{"formula": "gaseous CH2CHNCCH2", "xc": "PBE0-D3(BJ)", "minimum C-H distance [Å]": 1.080, "longest C-H bond length [Å]": 1.09, "shortest carbon-carbon distance [Å]": 1.300, "longest bonded C-C distance [Å]": 1.33, "minimum C-N distance [Å]": 1.220, "longest C-N bond length [Å]": 1.40}